Calculations on argon diffusing through bulk ruthenium with r²SCAN (remark: this method missed its lab check) yield a migration barrier of the pair of substitutional Ar and a vacancy on Ru sites of 3.10 eV.